Simulation summary

trigonal InNaGeF6 (P312, trigonal) by PET-MAD-S 1.6 (machine-learned potential) → Hill shear modulus 6.47 GPa, aggregate Young's modulus Y (VRH) 17.92 GPa, C11 41.34 GPa, C12 29.77 GPa, C13 18.17 GPa, C33 29.73 GPa
orthorhombic Hg4MgSTe4 (Imm2, orthorhombic), -3% uniaxial deformation along [001] by HSE06 → theoretical band-gap energy 0.4 eV
cubic WV4Zr (F-43m, cubic) by MACE-MPA-0 (machine-learned potential) → Hill shear modulus 60.74 GPa, aggregate Young's modulus Y (VRH) 165.0 GPa, C11 259.4 GPa, C12 160.6 GPa, C44 69.71 GPa, VRH Poisson's ratio 0.358
orthorhombic AuSr2Ge (Amm2, orthorhombic) by r2SCAN → V/N 30 Å³ per atom
tetragonal BaSe3 (P-42_1m, tetragonal), +2.4% uniaxial deformation along [100] by PET-MAD-S 1.6 (machine-learned potential) → strain-induced change in total energy 1.739 meV/atom, uniaxial stress (tension positive) 0.777 GPa
MgHg5Se4Te2 (P3m1) by PBEsol → V/N 30 Å³ per atom
BaPt2Zn2 (I4/mmm) by PBEsol → V/N 20 Å³ per atom
tetragonal GaNi2Pd (P4/mmm, tetragonal), (110) plane strained biaxially by +0.8% by PBEsol (remark: without LO-TO splitting) → highest Γ-point phonon frequency 260 cm-1
SnZnSe2 (P63mc) by SCAN+rVV10 → harmonic average of the effective mass of holes over crystal directions 0.444 m_e
hexagonal CuNiSr2Sb2 (P-6m2, hexagonal), (0001) plane strained biaxially by -2.4% by PBEsol (remark: without LO-TO splitting) → highest Γ-point phonon frequency 248 cm-1
orthorhombic Sc2MgO4 (Cmce, orthorhombic) by DD-PBE0 → theoretical band-gap energy 6.0 eV
Zr4TiIn (P4/mmm) by r2SCAN (remark: without LO-TO splitting) → highest Γ-point phonon frequency 220 cm-1